Simulation summary

At the r2SCAN+rVV10 level, hexagonal AuSn(10-10)/cubic CrN(100) (remark: this method failed a lab check: work of separation) shows an interfacial work of separation of 1.13 J m-2. According to r2SCAN+rVV10, tetragonal TaAs(103)/rhombohedral PtCoO2(01-12) has an interfacial work of separation of 1.58 J m-2, a d_min (film–substrate) of 1.87 Å and a work function of TaAs minus that of PtCoO2 of -0.17 eV.